Computed values

We ran PBEsol on the (1 0 0) LiEuO2 surface in #62 (16.9 Å film) and found that its electronic density of states near the Fermi level (within about 0.2 eV) is 1.141 states/eV per atom, its electron spin polarization in an energy window around E_F is 100 % and its max. atomic spin moment m_s is 6.073 μ_B.